First-principles data

HSE06 predicts that tetragonal intermetallic VTaNb (I4mm, #107) has an atomic volume of 16.4 Å^3/atom.
WC gives orthorhombic LaTaN$_{2}$O (Ima2, #46) a direction-averaged hole mass m$_{h}$ (harmonic mean) of 1.500 mₑ.
HSE06 predicts that cubic Ru$_{4}$NiPd$_{3}$P$_{4}$ (ruthenium nickel palladium phosphide) (P$\bar{4}$3m, #215) has a v$_{t}$ (polycrystal) of 3.262 km s⁻¹ and a Θ$_{D}$ (elastic) of 454.7 K.
HSE06+D3(BJ) gives monoclinic In$_{4}$TeSe$_{2}$S (Pm, #6) a wavenumber of the lowest-lying optical phonon at the Brillouin zone centre (negative if imaginary) of 40.13 cm^-1.
r2SCAN+D3(BJ) predicts that hexagonal NaAlBiH (sodium aluminum bismuth hydride) (P6$_{3}$mc, #186) has a direction-averaged hole mass m$_{h}$ (harmonic mean) of 0.185 mₑ.
WC gives tetragonal intermetallic MoRu$_{2}$RhAl$_{2}$ (P4mm, #99) a formation enthalpy of -0.52 eV per atom.
HSE06+BSE gives monoclinic CaV$_{2}$O$_{6}$ (calcium metavanadate) (C2/m, #12) a binding energy of the lowest zero-momentum exciton of 1.923 eV and an optical gap (lowest bright exciton) of 2.591 eV.
MACE-MPA-0 (machine-learned potential) predicts that SrPdRuGe2 (I-4m2) has a wavenumber of the lowest-lying optical phonon at the Brillouin zone centre (negative if imaginary) of 99.69 cm^-1.
PET-MAD-S 1.6 (machine-learned potential) predicts that trigonal Ti$_{3}$Si$_{5}$C$_{8}$ (P3m1, #156) has a wavenumber of the lowest-lying optical phonon at the Brillouin zone centre (negative if imaginary) of 68.21 cm^-1, a mean κ$_{lat}$ (T = 300 K) of 107.6 W/mK, a lattice thermal conductivity κ$_{⊥}$ (normal to c) at 300 K of 138.9 W/mK, a c-axis κ$_{lat}$ at 300 K of 44.98 W/mK and an isotropic average of the lattice thermal conductivity tensor at 300 K in the absence of isotopic disorder of 120.3 W/mK.
LDA gives rhombohedral Se$_{4}$O$_{9}$ (R$\bar{3}$, #148) an atomic volume of 12.0 Å^3/atom.
PBEsol predicts that GaAl5N3P3 (P3m1) has a formation enthalpy of -0.70 eV per atom.
MACE-MPA-0 (machine-learned potential) gives tetragonal Cs$_{2}$BeO$_{2}$ (cesium beryllium oxide) (I4/mmm, #139) an atomic volume of 25.8 Å^3/atom.
PET-MAD-S 1.6 (machine-learned potential) gives orthorhombic intermetallic Ag$_{4}$Al$_{3}$ (Immm, #71) ((001) in-plane biaxial strain of +1%) (remark: without LO-TO splitting) a highest phonon wavenumber at q = 0 (without LO–TO splitting) of 271 cm^-1.
PET-OMat-S (machine-learned potential) gives GeS2 (I-42d) (-1.5% biaxial strain in the (001) plane) (remark: without LO-TO splitting) a highest phonon wavenumber at q = 0 (without LO–TO splitting) of 383 cm^-1.
PBEsol predicts that Mg2SnPbS2Se2 (Cm) (+2% uniaxial strain along [001]) (remark: doubtful) has a static dielectric constant of 49.8.
HSE06 gives MgBaB2O5 (C2) (-1% equibiaxial strain in (100)) an atomic volume of 13.1 Å^3/atom.